At the r²SCAN level, CaSrC2O6 [Pmc21, orthorhombic] shows a formation energy of -2.47 eV per atom.